loss of one H atom from adsorbed CH$_{3}$C(C)CH$_{2}$ to the W(110) surface, leaving CH$_{3}$C(C)CH* and H* by optB88-vdW//rev-vdW-DF2 (remark: not checked against measurements) -> reaction energy with each species adsorbed separately -0.49 eV